DFT results

Formula & Symmetry & System & Functional & Remark & Surface energy γ [J/m2] \\
\hline
vacancy-ordered double perovskite Br$_{6}$Rb$_{2}$Sn(111) & - & 12.3 Å slab & MACE-MPA-0 (machine-learned potential) & - & 0.04 \\
FeB4 & Pnnm & (001) surface, 6.0 Å film & PBE & doubtful & 2.49 \\